Simulation summary

Crystal & Case & Theory & Remark & Result \\
\hline
β-Si3N4(0001) with 6.0 NH2 and 6.0 NH per nm² & reaction N-H* + PO(OMe)3 → N-PO(OMe)2* + MeOH (first ligand exchange), 1.50 nm² cell & r2SCAN+rVV10 & - & length of the new P-N bond in the product 1.62 Å \\
an O vacancy with added 2 H near the interface of amorphous ZrO2 on amorphous Al2O3 & 0.1 Å into the amorphous Al2O3 from interface 1 & HISS & one site in one model; a metastable level in HSE06; the passivant doesn't stay bonded at the defect; the defect moves or rebonds away from this site; a nearby site is lower; a lower state of another sort isn't counted; its depth differs with its charge; the same calculation in HSE06 missed its lab check & transition level above valence band of amorphous ZrO2 (+3/+2) 3.28 eV \\